DFT results

Within transition-state theory on rev-vdW-DF2//r2SCAN+rVV10 (no better than guessing on published processes), the initial uptake of WCl5 with no inhibitor on bare W(110) surface relative to amorphous SiO2 with 4.1 OH nm⁻² (precursor at 10 Pa) (remark: this method missed its lab check on sticking probabilities; first steps on ideal surfaces, not a film's selectivity; one patch of a glass that a learned potential made; the slab has a lower form; this approach missed its lab check on selectivity; uptake on W(110) may be too high) is found to have a log10(R_W(110)/R_SiO2) for uptake at 250 °C of 1.3, a log10(R_W(110)/R_SiO2) for uptake at 400 °C of 2.0 and a log10(R_W(110)/R_SiO2) for uptake at 550 °C of 2.3.